Computed values

When RhTi (P4/mmm) (biaxially strained by +2% in the (001) plane, cell otherwise fixed) is calculated with PBEsol, the density of states within about 0.2 eV of the Fermi level is 1.292 states/eV per atom, the mean Fermi velocity is 3.459 10⁵ m/s, the energy relative to the unstrained cell is 14.23 meV/atom and the mean in-plane stress, positive in tension is 7.926 GPa.
We ran PBEsol on ZnNi<sub>2</sub>Y (Pmma) ([100]–[001] shear strain: +1.2%) and found that its density of states within about 0.2 eV of the Fermi level is 0.702 states/eV per atom, its energy relative to the unstrained cell is 0.110 meV/atom and its shear stress is 0.212 GPa.
When HgPbSe<sub>2</sub> (C2/m) is calculated with r²SCAN, the density of states within about 0.2 eV of the Fermi level is 0.128 states/eV per atom.
When TiZr<sub>2</sub>CN<sub>2</sub> (P3m1) ([0001]–[1-100] shear strain: +3.6%) is calculated with BLYP, the density of states within about 0.2 eV of the Fermi level is 0.335 states/eV per atom.
We ran TPSS on As2 Cs4 K1 Rb1 (P-6m2, hexagonal) (on the lattice of Cs4RbKSb2) and found that its density of states within about 0.2 eV of the Fermi level is 0.745 states/eV per atom.
When ordered Ta<sub>0.5</sub>Nb<sub>0.5</sub>W (Pmmm) (biaxially strained by -1.5% in the (001) plane) is calculated with r²SCAN, the density of states within about 0.2 eV of the Fermi level is 0.660 states/eV per atom, the mean Fermi velocity is 7.105 10⁵ m/s, the energy relative to the unstrained cell is 7.949 meV/atom and the mean in-plane stress, positive in tension is -5.308 GPa.
When Ir8Pt (I4/mmm) is calculated with HSE06, the density of states within about 0.2 eV of the Fermi level is 0.783 states/eV per atom.
When Mn<sub>3</sub>VSe<sub>6</sub> (R-3) is calculated with r²SCAN, the density of states within about 0.2 eV of the Fermi level is 0.492 states/eV per atom, the spin polarisation near the Fermi level is 99.98 % and the largest spin moment on one atom is 4.128 μB.
When ordered Hf<sub>0.5</sub>Ti<sub>0.5</sub>VN<sub>2</sub> (Pmm2) is calculated with PBEsol, the density of states within about 0.2 eV of the Fermi level is 0.608 states/eV per atom.
When plutonium diselenide (P4/nmm) (biaxially strained by +1.5% in the (001) plane, cell otherwise fixed) is calculated with r²SCAN, the density of states within about 0.2 eV of the Fermi level is 0.619 states/eV per atom, the spin polarisation near the Fermi level is 74.39 %, the largest spin moment on one atom is 5.014 μB, the energy relative to the unstrained cell is 5.598 meV/atom and the mean in-plane stress, positive in tension is 2.661 GPa.
When Ti2PSb (P63/mmc) (-1% uniaxial strain along [11-20]) is calculated with LAK, the density of states within about 0.2 eV of the Fermi level is 0.353 states/eV per atom, the energy relative to the unstrained cell is 0.911 meV/atom and the uniaxial stress, positive in tension is -1.599 GPa.
We ran HSE06 on MoTa<sub>2</sub>SiC<sub>4</sub> (P3m1) and found that its density of states within about 0.2 eV of the Fermi level is 0.364 states/eV per atom.